- yttrium gallium selenide (YGaSe2) in R-3m: r2SCAN+rVV10 crystal density 5.05 g/cm³, decomposition energy (negative if stable) 130 meV atom⁻¹, cohesive energy of the solid 4.60 eV atom⁻¹
- Ca3EuSe2S2 in I4/mmm: r2SCAN+rVV10 crystal density 4.11 g/cm³, decomposition energy (negative if stable) 28 meV atom⁻¹, cohesive energy of the solid 4.96 eV atom⁻¹, D(E_F) 0.14 per eV per atom
- ZnGa2GeAs4 in I-42m: r²SCAN crystal density 5.29 g/cm³, decomposition energy (negative if stable) 1 meV atom⁻¹, cohesive energy of the solid 3.15 eV atom⁻¹
- tantalum tungsten boride (TaW3B4) in Pm: PBEsol crystal density 15.37 g/cm³, decomposition energy (negative if stable) 21 meV atom⁻¹, D(E_F) 0.38 per eV per atom
- RhIrSb in Pnma: r²SCAN crystal density 14.29 g/cm³, cohesive energy of the solid 5.13 eV atom⁻¹, D(E_F) 0.557 per eV per atom
- sodium molybdenum nitride (Na2Mo7N12) in Cm: r²SCAN crystal density 6.10 g/cm³, decomposition energy (negative if stable) 114 meV atom⁻¹, cohesive energy of the solid 5.12 eV atom⁻¹, D(E_F) 0.32 per eV per atom
- Cd2Sn2SbAs3 in C2: r2SCAN+rVV10 crystal density 5.69 g/cm³, decomposition energy (negative if stable) 11 meV atom⁻¹, cohesive energy of the solid 2.82 eV atom⁻¹
- Rh3ZnGeTe in P4/nmm: r²SCAN crystal density 9.12 g/cm³, decomposition energy (negative if stable) 90 meV atom⁻¹, cohesive energy of the solid 4.42 eV atom⁻¹, D(E_F) 0.33 per eV per atom
- strontium tin selenide (SrSn3Se4) in R-3m: r2SCAN+rVV10 crystal density 5.61 g/cm³, decomposition energy (negative if stable) 63 meV atom⁻¹, cohesive energy of the solid 3.76 eV atom⁻¹
- rubidium lead titanium oxide (Rb2PbTiO4) in R3m: r²SCAN crystal density 4.52 g/cm³, cohesive energy of the solid 4.79 eV atom⁻¹
- FeSiAsP in Pnma: r²SCAN crystal density 5.32 g/cm³, decomposition energy (negative if stable) 137 meV atom⁻¹, cohesive energy of the solid 4.05 eV atom⁻¹
- Hf3Ru4Bi intermetallic in Im-3m: r2SCAN+rVV10 crystal density 14.11 g/cm³, cohesive energy of the solid 6.68 eV atom⁻¹, D(E_F) 0.49 per eV per atom
- IrPt2 in P-3m1: r²SCAN crystal density 21.61 g/cm³, cohesive energy of the solid 6.10 eV atom⁻¹, D(E_F) 1.444 per eV per atom
- CsNaSr6Nb16O32 in Pm: r²SCAN crystal density 5.73 g/cm³, cohesive energy of the solid 6.49 eV atom⁻¹
- VS in P42/mcm: r2SCAN+rVV10 crystal density 4.31 g/cm³, decomposition energy (negative if stable) 144 meV atom⁻¹, cohesive energy of the solid 5.20 eV atom⁻¹ [measured: VS (phase not stated): density = 4.89 g/cm³]
- Zr8C2N in C2/m: r2SCAN+rVV10 crystal density 6.39 g/cm³, decomposition energy (negative if stable) 105 meV atom⁻¹, cohesive energy of the solid 6.88 eV atom⁻¹, D(E_F) 0.62 per eV per atom